Simulation summary

With DFT-r2SCAN, we obtain for SrMg3Ag2 (P6/mmm, hexagonal) a field gradient Vzz (Ag) of 5.49 ×10²¹ V/m² and a field gradient's asymmetry (Ag) of 0.15.
With DFT-r2SCAN, we obtain for Ba3Gd2O5Br2 (I4/mmm, tetragonal) a field gradient Vzz (Gd) of 24.6 ×10²¹ V/m², a field gradient's asymmetry (Gd) of 0.00, a quadrupole coupling size (Gd) of 754 MHz, a highest NQR line (Gd) of 377 MHz, a field gradient Vzz (Br) of 2.62 ×10²¹ V/m² and a field gradient's asymmetry (Br) of 0.00.
With DFT-r2SCAN, we obtain for Sr2PtAu (P4/mmm, tetragonal) a field gradient Vzz (Sr) of 0.10 ×10²¹ V/m², a field gradient's asymmetry (Sr) of 0.00, a quadrupole coupling size (Sr) of 0.712 MHz and a highest NQR line (Sr) of 0.119 MHz.
With DFT-r2SCAN, we obtain for BaZr(BO3)2 (R-3c, rhombohedral) a field gradient Vzz (O) of -5.38 ×10²¹ V/m², a field gradient's asymmetry (O) of 0.93, a quadrupole coupling size (O) of 3.33 MHz and a highest NQR line (O) of 0.892 MHz.